An O atom (bonded to C, and to Hf of the surface; accepting an H bond from N) of intact adsorbed HCOOH on aminated monoclinic HfO2(001), with 3.8 bridging NH2 and 3.8 bridging OH per nm² (coverage 0.95 per nm²) was studied in PBEsol ΔSCF on r²SCAN+rVV10 geometries (remark: its lab check passed, but had no case like this; the surface is metastable, as it has a lower form; at best metastable, as a reacted form is lower; less sure, as electrons probably drifted into a level that the hole pulls down), where its O 1s BE (vs. E_vac of the adsorbate-free surface, one-point calibration to experiment) equals 537.75 eV and its O 1s relative binding energy (substrate line set to zero) equals 2.94 eV.